Calculated properties

| formula | system | theory | remark | core-level W 4f7/2 binding energy (from the Fermi level, calibrated to one measured line) [eV] | core-level W 4f7/2 binding-energy shift (relative to the substrate's own line) [eV] |
|---|---|---|---|---|---|
| pristine tungsten (110) substrate | surface W atom (bonded to 10 W, and to S of the adsorbate; level with the adsorbate-free surface's top heavy atom; one of 3 alike) beside reacted SF4 (split into S (on W) and 4 × F (on W)), coverage = 0.88/nm2 | RPBE ΔSCF on r2SCAN+rVV10 geometries | its lab check passed, but had no case like this; other products may be lower | 31.28 | -0.12 |